AM05 gives the α-iron(111) surface (4.0 Å slab) (remark: doubtful: it includes the strain energy of another functional's geometry) a surface energy of 3.4 J m-2. In the lab, Fe (bcc, Im-3m) shows a mean surface energy of 2.1 J/m².

r²SCAN+rVV10 predicts that the (010) surface of TiNbMo2 [Imm2] (6.6 Å film) (remark: doubtful: it includes the strain energy of another functional's geometry) has a surface energy of 2.9 J m-2.